{"compound": "hydroxyl-covered (-111) face of monoclinic-phase HfO2 with 2.3 singly coordinated and 2.3 bridging OH species per nm²", "system": "reaction Ru(dmbd)(CO)3 → Ru(dmbd)(CO)2* + CO (Ru(dmbd)(CO)3 = tricarbonyl(2,3-dimethylbutadiene)ruthenium), 1.31 nm² supercell, gas pressure 10 Pa", "method": "transition-state theory on ωB97M-V//r2SCAN+rVV10", "remark": "r2SCAN+rVV10 missed its lab check on sticking probabilities; with estimated vibrations", "Arrhenius activation energy of the reaction from the adsorbed state (250 °C) [eV]": 1.42, "log10 of the rate constant of the reaction from the adsorbed state in s⁻¹ (250 °C)": -0.1, "log10 of the reverse rate constant in s⁻¹ (250 °C)": 3.8, "log10 of the reaction probability per collision (250 °C)": -9.4}